According to HSEsol, the neutral point defect Va_O (next to 5 Mg and 1 Zn) in Mg₆VZnO₈ (P4/mmm) (32 atoms per supercell) has a computed largest eigenvalue gap in the neighborhood of the Fermi level of 1.874 eV, a computed energy of the lowest unoccupied state relative to the highest occupied state of 1.874 eV, a cell spin magnetic moment of 6 μB and a largest atomic spin magnetic moment of 2.367 μB.
At the rMS-RPBEl level, a neutral Se vacancy (site 5 of 5) in NbW3S3Se5 (Cm) (24-atom cell) shows an electronic DOS in a window of about ±0.4 eV centered on the Fermi energy of 0.192 states/eV per atom.
According to PET-OMAD-S (machine-learned potential), ZrTiN (Pmmn) has a volume of 14 Å3/atom.
At the r²SCAN level, a (101̄0) slab of La₆RhCo (R3̄) (film thickness 9.7 Å) shows an E_surf of 0.7 J/m2.
At the N12 level, the point defect Cd_Al in Ta₃Al₂C (P4₁32) (substituted fraction x = 1/8) shows a computed energy of the lowest unoccupied state relative to the highest occupied state of 0.000 eV.
According to PET-MAD-S 1.6 (machine-learned potential), W2IrRh3Al2 (I4mm) has a heat of formation of -0.6 eV/atom.
At the r²SCAN level, the neutral point defect Va_Mn in potassium manganese chloride (KMnCl₃) (P1̄) (30 atoms per supercell) shows a cell spin magnetic moment of 3 μB and a largest atomic spin magnetic moment of 4.406 μB.
According to GGA-PBEsol, the neutral point defect Va_Si in Sc₃NiGa₃Si₂ (P31m) (27 atoms per supercell) has an electronic DOS in a window of about ±0.4 eV centered on the Fermi energy of 0.440 states/eV per atom.
According to SCAN+rVV10, IrPTe (Pca21) (remark: doubtful: it includes the strain energy of another functional's geometry) has a heat of formation of -0.6 eV/atom.
According to r²SCAN, the (001) surface of NpN (Fm-3m) (9.6 Å film) has a vacuum work function of 2.2 eV.
At the HSE level, the neutral point defect Agᵢ in PdAuAg₆ (P6̄m2) (supercell size: 24 atoms, reference: pure elements) (remark: doubtful: it includes the strain energy of another functional's geometry) shows a defect formation enthalpy ΔH_f of 3.1 eV.
According to GGA-PBEsol, Au substituting for Zn in stannite Cu2ZnSiTe4 (I-42m) (1 in 4) has an energy of substitution of 0.7 eV.
At the GGA-PBEsol level, a 2D sheet of Hf₃Zr₂S₄Se₆ shows an electron affinity of 5.2 eV.
According to HSE, a (100) slab of Pb₄CdS₅ (Immm) (film thickness 8.2 Å) (remark: doubtful: the cells may differ in a second way, such as a distortion that only some of them made, so their differences needn't come from the stated change) has a computed smallest valence-to-conduction band gap at the same k-point of 2.085 eV.
At the GGA-PBEsol level, Cd substituting for In (10-fold site) in BaIr2In9 (P6/mmm) (1 in 18) shows an electronic DOS in a window of about ±0.4 eV centered on the Fermi energy of 0.235 states/eV per atom.
At the HSE06+D3 level, the point defect Pb_Sn in HfSnPtS₆ (P3m1) (substituted fraction x = 1/4) shows a unit-cell parameter a of 3.601 Å, a c lattice constant of 17.33 Å, a mean dopant–neighbour distance over the 6 closest atoms of 2.610 Å and an atomic volume change ΔΩ/Ω_0 of 0.296 %.
At the r²SCAN level, InMnF₃ (C2/m) (remark: not the ground state) shows a net magnetic moment μ of 1.0 μ_B/atom.
At the N12 level, Sc6Zn5Si (Cmmm) (remark: doubtful: it includes the strain energy of another functional's geometry) shows a heat of formation of -0.4 eV/atom.
According to GGA-PBEsol, MnNi₂ (I4₁/amd) has an electronic DOS in a window of about ±0.4 eV centered on the Fermi energy of 0.988 states/eV per atom, a near-E_F spin polarization of 30.42 % and a largest atomic spin magnetic moment of 3.088 μB.
At the LAK level, the neutral point defect Va_Hf (next to 8 Fe) in Hf₃Fe₂Ni (P4/mmm) (24 atoms per supercell) shows an electronic DOS in a window of about ±0.4 eV centered on the Fermi energy of 0.553 states/eV per atom.
According to HSE, the point defect Nb_Ti in Ti₂TaCo₃ (P4/mmm) (substituted fraction x = 1/8) has an electronic DOS in a window of about ±0.4 eV centered on the Fermi energy of 0.737 states/eV per atom.
At the r²SCAN level, the point defect Ir_Rh (12-fold site) in LaRh₆Sn₄ (P6̄m2) (substituted fraction x = 1/18) shows a unit-cell parameter a of 7.573 Å, a c lattice constant of 4.085 Å, a mean dopant–neighbour distance over the 12 closest atoms of 2.959 Å and an atomic volume change ΔΩ/Ω_0 of 0.074 %.
At the HSE level, a (112̄0) slab of TlCdCrCl₆ (P312) (film thickness 6.5 Å) shows a net magnetic moment μ of 0.3 μ_B/atom.
According to LAK, Pt substituting for Rh in RhBiSe (P213) (1 in 8) (remark: doubtful: it includes the strain energy of another functional's geometry) has an energy of substitution of 0.2 eV.